At the LAK on r2SCAN geometries level, α-Ga2O3 (R-3c) doped with W on 6.25% of the Ga sites (2.6×10²¹ cm⁻³) (periodic charge-neutral doping, pristine r2SCAN lattice constants, SOC not included) (remark: not checked against measurements) shows a calculated mean energy of the majority-spin W d level in the gap above the valence band edge of 3.58 eV, a calculated E_min(W d, majority spin, gap) − E_VBM of 3.51 eV, a calculated majority-spin W d gap-level top, E − E_VBM of 3.70 eV, a fractional occupation of the majority-spin W d level within the gap of 100 % and a W site-projected fraction of the majority-channel W d-like gap level of 78 %.